## Ca₅Mg₄Y(101) surface in P4/mmm, 15.2-Å-thick slab
PBEsol results
electronic density of states near the Fermi level (within about 0.2 eV): 1.226 states/eV per atom

## Sc₈C₄Sb₂AsP in Imm2
PBEsol results
calculated band gap E_g: 0.00 eV

## rocksalt ThN(001) surface, 15.4-Å-thick slab
PBEsol results
work function φ: 1.95 eV
experimental value: ThN (Fm-3m): work function 3.1 eV

## NbSe₂ in P6₃/mmc
rVV10 results
electronic density of states near the Fermi level (within about 0.4 eV): 0.650 states/eV per atom

## Sb₂H₈IBr in P4mm
PET-OMAD-S+D3(BJ) (machine-learned potential) results
modulus of rigidity (Hill average): 7.47 GPa
Young's modulus (Voigt–Reuss–Hill average): 20.25 GPa
maximum zone-centre vibrational frequency of the computational cell: 1812 cm⁻¹
SbH₄Br–SbH₄I mixing energy (P4/nmm endmembers as reference): 4.097 meV per atom
Poisson's ratio ν_H in the Hill approximation: 0.357

## MnB₂TiO₆ in R3̄, point defect Hᵢ⁰, cell size N_atoms = 40
LAK results
total spin magnetic moment of the cell: 21 μB
highest spin moment of any atom: 4.549 μB

## TiIr₂ in Fd3̄m
r2SCAN results
formation energy per atom: -0.43 eV atom⁻¹

## BaAgF6 in R-3m
BLYP results
elastic stiffness coefficient c33: 112.6 GPa
elastic stiffness coefficient c44: 10.82 GPa
Poisson's ratio ν_H in the Hill approximation: 0.378
aggregate compressional wave velocity V_P: 3.726 km s⁻¹
polycrystalline transverse sound velocity: 1.651 km s⁻¹
Debye temperature (elastic): 219.7 K

## K₂MgGeS₄(100) surface in C2, 10.6-Å-thick slab
r2SCAN+D3(BJ) results
conduction band minimum below the vacuum level: 3.13 eV

## MnRh₆Al₅(010) surface in Cmmm, 18.9-Å-thick slab
LDA results
work function φ: 4.98 eV

## Y2ZnSb4 in P-4m2, Sn substituting for Sb (site 3 of 3), 1 in 16
LDA results
electronic density of states near the Fermi level (within about 0.4 eV): 0.348 states/eV per atom

## Fr₂WF₆ in Fm3̄m
revTPSS results
remark: doubtful: the average over energy may be far from the value at the Fermi level itself, and can even change the other way
electronic density of states near the Fermi level (within about 0.4 eV): 0.935 states/eV per atom

## Zr₂Pd₃NiAl₂(112̄0) surface in P3m1, 4.2-Å-thick slab
HSE06 results
work function φ: 4.29 eV

## RhPt₂ZnO₆ in Cmmm, point defect Au_Pt, 1 in every 6 substituted
HSE06 results
remark: doubtful: the cell isn't fully relaxed
substitution energy: 2.85 eV

## NiIn₅ in I4/mcm, point defect Ge_In (10-fold site), 1 in every 20 substituted
N12 results
remark: doubtful: it includes the strain energy of another functional's geometry
substitution energy: 0.10 eV

## Ta₃B₂ in P4/mbm, point defect Cu_Ta (12-fold site), 8.33% Cu-doped
HSE06 results
electronic density of states near the Fermi level (within about 0.4 eV): 0.236 states/eV per atom